When In4GaSbAs4 (Imm2) is calculated with HSE03 (remark: doubtful: it includes the strain energy of another functional's geometry), the mixing energy relative to In$_4$GaSb$_5$ and In$_4$GaAs$_5$ in the Imm2 structure is 2.169 meV atom⁻¹.
We ran LDA on In4GaSb3As2 (Cm) and found that its mixing energy relative to In$_4$GaSb$_5$ and In$_4$GaAs$_5$ in the Imm2 structure is 9.947 meV atom⁻¹.